DFT results

formula & symmetry & system & method & result & experimental value \\
\hline
BaS & P63/mmc & +4.5% shear strain between [0001] and [11-20] & DFT-HSE06 & calculated lowest direct bandgap 3.165 eV; E(ε) − E(0) 4.785 meV/atom; shearing stress 1.050 GPa & unstrained BaS (phase not stated): smallest direct gap = 3.94 eV (2 K, at X) \\
Li7TaO6 & R3 & +1% biaxial strain in the (10-10) plane & DFT-HSE06 & calculated lowest direct bandgap 6.330 eV; hole effective mass (harmonic mean over directions) 1.162 m_e; E(ε) − E(0) 1.003 meV/atom; ⟨σ$_{∥}$⟩ (tension positive) 1.962 GPa & - \\
Zn$_{6}$S$_{3}$Se$_{2}$Te & R3m, no. 160 & sheared by +3% between the [0001] and [1$\bar{1}$00] axes & DFT-HSE06 & calculated lowest direct bandgap 1.253 eV; E(ε) − E(0) 1.617 meV/atom; shearing stress 0.766 GPa & - \\
sulfurous anhydride & Aea2, no. 41 & uniaxial [100] strain of +1.6%, laterally clamped & PBEsol+D3(BJ) & calculated lowest direct bandgap 3.412 eV & - \\
Cu2HgSiS4 & I-42m & at 4 GPa & DFT (LDA) & calculated lowest direct bandgap 0.590 eV & - \\
Ga$_{2}$S$_{2}$Te & I4$_{1}$md, no. 109 & under uniaxial strain of +1% in the [100] direction & DFT-HSE06 & calculated lowest direct bandgap 3.182 eV & - \\
Al$_{2}$In$_{4}$NAs$_{5}$ & P3m1, no. 156 & - & revM06 & calculated lowest direct bandgap 1.270 eV & - \\
rhombohedral diantimony tritelluride & R$\bar{3}$m, no. 166 & sheared by +3.38% between the [1$\bar{1}$00] and [0001] axes & r²SCANh & calculated lowest direct bandgap 0.489 eV & - \\